tetragonal Pd8Te (I4/mmm, #139) (uniaxially strained by +2.25% along [110]) was studied in BEEF-vdW, where its near-Fermi-level density of states (DOS, window half-width ≈ 0.2 eV) equals 1.022 states/eV per atom.
Ag7Ge (Fm-3m) (on the lattice of Pd7Ge) was studied in OFR2, where its near-Fermi-level density of states (DOS, window half-width ≈ 0.2 eV) equals 0.238 states/eV per atom.